First-principles data

r2SCAN+D4 predicts that P4O9 (R-3m) has a total magnetic moment per atom of 0.00 μB/atom.
DFT (r2SCAN) gives Sc2MgMn3P3 (Amm2) a total magnetic moment per atom of 1.08 μB/atom.
DFT (r2SCAN) gives Mn₃RhH (#194) a total magnetic moment per atom of 0.00 μB/atom.
r2SCAN+rVV10 gives Cs2AgScI6 (Fm-3m) a total magnetic moment per atom of 0.00 μB/atom.
HSEsol gives Au$_{2}$BaS$_{4}$Si (C222$_{1}$, no. 20) a total magnetic moment per atom of 0.00 μB/atom.
DFT (r2SCAN) gives Ag$_{4}$Na$_{2}$S$_{3}$ (C2/m, no. 12) a total magnetic moment per atom of 0.00 μB/atom.
DFT-PBE predicts that O$_{3}$SnTi (Pnma, no. 62) has a total magnetic moment per atom of 0.00 μB/atom.
DFT-PBE predicts that As$_{3}$I$_{8}$Y$_{8}$ (R-3m, no. 166) has a total magnetic moment per atom of 0.00 μB/atom.
DFT (r2SCAN) predicts that Na$_{2}$O$_{2}$Zn (Ibam, no. 72) has a total magnetic moment per atom of 0.00 μB/atom.
DFT-PBE gives CaNi4B4 (P42/nmc) a total magnetic moment per atom of 0.00 μB/atom.
r2SCAN+rVV10 gives Ta$_{7}$Te$_{4}$ (Amm2, no. 38) a total magnetic moment per atom of 0.00 μB/atom.
hybrid DFT (HSE06) gives AuLaO$_{4}$Sr (I4mm, no. 107) a total magnetic moment per atom of 0.04 μB/atom.
r2SCAN+rVV10 gives ITe$_{3}$Ti$_{2}$ (P-3m1, no. 164) a total magnetic moment per atom of 0.17 μB/atom.
DFT-PBE gives Ca$_{2}$CrN$_{3}$ (P-1, no. 2) a total magnetic moment per atom of 0.00 μB/atom.
r2SCAN+U predicts that Cr$_{2}$F$_{12}$Rb$_{4}$Sc (Imma, no. 74) has a total magnetic moment per atom of 0.00 μB/atom.
DFT (r2SCAN) gives LaNi$_{4}$Zn (Cmmm, no. 65) a total magnetic moment per atom of 0.00 μB/atom.
DFT (r2SCAN) predicts that LiScSe2 (R-3m) has a total magnetic moment per atom of 0.00 μB/atom.
r2SCAN+U predicts that CdF$_{5}$Ni (C2/c, no. 15) has a total magnetic moment per atom of 0.00 μB/atom.
DFT-PBE predicts that CrO2 (Pmmn) has a total magnetic moment per atom of 0.67 μB/atom. Experimentally, CrO2 (P42/mnm) has a saturation moment per atom of 0.667 μB (0 K).
DFT (r2SCAN) predicts that GaI$_{3}$Li (P2$_{1}$/m, no. 11) has a total magnetic moment per atom of 0.00 μB/atom.
r2SCAN+rVV10 gives Ba$_{4}$HgMgP$_{4}$ (Cm, no. 8) a total magnetic moment per atom of 0.00 μB/atom.
hybrid DFT (HSE06) gives Cd$_{2}$LuNbO$_{6}$ (R-3, no. 148) a total magnetic moment per atom of 0.00 μB/atom.
DFT (r2SCAN) gives Ca$_{2}$Cd$_{2}$PtSr$_{3}$ (Fmmm, no. 69) a total magnetic moment per atom of 0.00 μB/atom.
r2SCAN+rVV10 gives Cl$_{3}$CrLi (Cc, no. 9) a total magnetic moment per atom of 0.80 μB/atom.